Simulation summary

Crystal, System, Method, Si-F distance at the transition state (a bond that the reaction forms) [Å], O-H distance at the transition state (a bond that the reaction forms) [Å], N-H distance at the transition state (a bond that the reaction forms) [Å], Scissile F–H bond length in the transition structure [angstrom], Scissile O–H bond length in the transition structure [angstrom], Scissile Si–N bond length in the transition structure [angstrom]
β-Si3N4(10-10) with surface group densities of 4.5 nm⁻² for NH2 and 4.5 nm⁻² for NH, "etch step (*N)2SiF2 + HF(g) + H2O(g) → (*N)SiF3 + *NH + H2O(g) (HF breaking the Si-N back bond, with H2O as the proton's relay; once the site has reacted with 1 HF), 1.32 nm² cell", r2SCAN+rVV10, 2.43, 1.05, 1.06, 1.37, 1.87, 1.84